| formula | symmetry | theory | remark | magnetic moment per atom [μB/atom] |
|---|---|---|---|---|
| Ga2Ti6C | No. 164 | PBEsol | - | 0.0 |
| VIn20Au3Se32 | No. 8 | r²SCAN+rVV10 | the magnetic order is undecided | 0.1 |
| SnHf48Mg15N16 | No. 42 | r²SCAN | - | 0.0 |
| NiZrSi2 | No. 55 | r²SCAN | - | 0.0 |